Q: What does r2SCAN-D4/SMD//B3LYP-D4 with no outer waters give for the aqueous conversion of [Fe(C2HO4)(H2O)5]²⁺ (octahedral, sextet, ligand bound by 1 carboxyl O, protonated at carboxyl O) to [Fe(C2HO4)(H2O)4]²⁺ (octahedral, sextet, ligand bound by 2 carboxyl O, protonated at carboxyl O) (balanced by liquid water; ligand, in any protonation state: oxalate) (remark: not checked against measurements)?
A: The standard Gibbs energy change at 25 °C is -4.5 kJ/mol.

Task: estimate the r2SCAN+rVV10 result for HfO$_2$ in the antipolar Pbca structure, dual-substituted on the cation sublattice with 6.25% La and 6.25% Nb (fully relaxed Hf$_{28}$La$_2$Nb$_2$O$_{64}$ supercell, one special quasi-random structure) (remark: not checked against measurements).
Answer: energy relative to the polar Pca21 phase -17.4 meV per formula unit

Q: What does ωB97X-D3(BJ) give for gaseous VCp2 (name: bis(cyclopentadienyl)vanadium)?
A: The V-C distance (center to ligand) is 2.270 Å and the Cp-V-Cp angle is 180 degrees.

Q: What does LAK give for O on N's site in a stack of monoclinic HfO2(010) between TiN(001) electrodes (in the electrode's outer plane at interface 1, at a site bonded to 5 Ti, 9.4×10¹³ per cm²) (remark: one site in one model)?
A: The Bader charge of the O atom is -1.42 e.

Q: What does r2SCAN+rVV10 give for the reaction HfCp2Cl2 → C10H9Cl2Hf* + H* (by C-H scission; HfCp2Cl2 = dichlorobis(cyclopentadienyl)hafnium) at a full inhibitor layer of (dimethylamino)trimethylsilane (bound by SiMe3(NMe2) → SiC5H14N* + ½ H2; 1.9 per nm²) on bare Ru(0001) surface (in-plane cell area 1.57 nm²) (remark: not checked against measurements; the inhibitors move aside, over an unknown barrier)?
A: The reaction energy (from the separated reactants to the adsorbed products) is -1.10 eV.

Task: estimate the RPBE on rescaled rev-vdW-DF2 geometries result for Ge in place of one Si atom 2.5 Å below the Si-terminated tetragonal MoSi2(112) surface (remark: the same calculation in rev-vdW-DF2 missed its lab check on pure metals).
Answer: substitution energy (Ge taken from solid Ge, Si returned to solid Si) 0.79 eV and segregation energy (from the like site 4.4 Å deep, negative if this site is favored) 0.13 eV

Task: estimate the r2SCAN+rVV10//rev-vdW-DF2 result for HCN* → CH* + N* on Rh(111) precovered with 2.0 CN/nm² (slab cell with a surface area of 1.01 nm²) (remark: the same calculation in rev-vdW-DF2 missed its lab check on clean surfaces' barriers; the slab's lower magnetic state isn't used).
Answer: activation barrier from the adsorbed reactant 0.87 eV, reverse activation barrier from the separately adsorbed products 1.69 eV and energy of the transition state less that on the clean surface, both relative to the gas 0.08 eV

Task: estimate the r2SCAN+rVV10 result for the reaction H* + H* → H2(g) (recombinative desorption) at two bonded surface atoms (Ga-H and N-H) on otherwise clean GaN(10-10), with one In atom in the nearest like top site that isn't bonded to the site (in-plane supercell area 1.32 nm²).
Answer: Bader charge of the reacting Ga atom at the transition state 1.63 e and Bader charge of the reacting N atom at the transition state -1.60 e